Computed values

TaHfCN (P3m1), O_C center, 1 in 9
functional: DFT-r2SCAN
DOS within ~0.4 eV of E_F: 0.248 states/eV per atom

(0 0 1) Re4YSi2 surface (P4_2/mnm), 8.2 Å film
functional: DFT-HSE06
calculated VBM–CBM gap: 0.00 eV

ordered Sb2Se0.5Te2.5 (Cm), neutral V_Te center (site 2 of 5), 30-atom cell
functional: rVV10
calculated max. energy gap near E_F: 0.223 eV
calculated E_gap (HOMO-LUMO): 0.223 eV

WRuO5 (Amm2), N_O center (next to 1 Ru and 2 W), under -0.75% of biaxial strain in the (100) plane (on the ordered crystal's own axes), 20% N
functional: DFT-HSE06
DOS within ~0.4 eV of E_F: 0.139 states/eV per atom

(1 1 0) RhIrTi4 surface (P4/mmm), 8.6 Å film
functional: MGGAC
DOS within ~0.2 eV of E_F: 0.900 states/eV per atom

GaNb4C3 (P6_3/mmc), Hf_Nb center (3-fold site), 4.17% Hf
functional: DFT-r2SCAN
cell length a: 3.155 Å
lattice parameter c: 24.00 Å
average nearest-neighbor distance at the 3-coordinate dopant site: 2.224 Å
lattice volume change on a per-atom basis: 0.363 %

Sn2HfS3Se3 (R3)
functional: HSEsol
calculated smallest direct gap: 1.550 eV

ordered W0.125Mo0.875 (P4/mmm), neutral V_Mo center (site 1 of 4), 32-atom cell, W-rich
functional: DFT-HSE06
remark: doubtful: it includes the strain energy of another functional's geometry
formation energy E_f: 3.77 eV

VAg2AsO6 (P-1), P_As center, 1 in 4
functional: r²SCAN+D3(BJ)-ATM
calculated max. energy gap near E_F: 1.727 eV
calculated E_gap (HOMO-LUMO): 1.727 eV

NbZr2Se6, Te_Se center (next to 1 Nb and 2 Zr) in a sheet, 1 in 18
functional: r²SCAN+D3(BJ)-ATM
vacuum work function: 5.13 eV

(1 0 0) SnPt2MgSr surface (I-4m2), 6.5 Å film
functional: DFT-r2SCAN
DOS within ~0.2 eV of E_F: 0.491 states/eV per atom

Zr2AuAg (I4/mmm), (100) surface, 8.5 Å film
functional: DFT-PBEsol
remark: doubtful
DOS within ~0.2 eV of E_F: 1.347 states/eV per atom

YLa2Mg (P4mm)
functional: SevenNet-0 (machine-learned potential)
lowest zone-center optical phonon frequency (negative if imaginary): 39.50 1/cm

Ca2YAg (P4mm), (110) surface, 5.2 Å film
functional: MGGAC
DOS within ~0.2 eV of E_F: 0.860 states/eV per atom

Al3Y2Si2 (C2/m)
functional: HISS
calculated VBM–CBM gap: 0.00 eV

tetragonal AlPt3 (P4/mbm), Au_Pt center (site 2 of 3), 1 in 24
functional: DFT-PBEsol
DOS within ~0.4 eV of E_F: 0.495 states/eV per atom

In4GaP4Sb (Cm), O substituting for P (site 2 of 4), 1 in 12
functional: MACE-MPA-0 (machine-learned potential)
energy of substitution: -1.16 eV

AlNbO4 (C2/c), (010) surface, 5.0 Å film
functional: DFT-HSE06
surface energy σ: 1.48 J m-2

Cr3Si-type AlNb3, Co_Nb center, 1 in 24
functional: DFT-r2SCAN
energy of substitution: 0.37 eV

CdPSe2S, Sb_Se center in a sheet, 1 in 12
functional: DFT-HSE06
vacuum work function: 5.31 eV

WAl12 (Im-3), Pb substituting for Al, 1 in 24
functional: PET-OMAD-S (machine-learned potential)
energy of substitution: 1.28 eV

SnGe11 (C222), neutral V_Ge center (site 4 of 5), 24-atom cell, Sn-rich
functional: revTPSS
remark: doubtful: it includes the strain energy of another functional's geometry
formation energy E_f: 2.04 eV

Zn7SSe6 (Imm2)
functional: DD-r²SCANH
calculated max. energy gap near E_F: 2.770 eV
calculated E_gap (HOMO-LUMO): 2.770 eV

Mo3TiTe8 (Cm)
functional: HLE17
DOS within ~0.4 eV of E_F: 0.498 states/eV per atom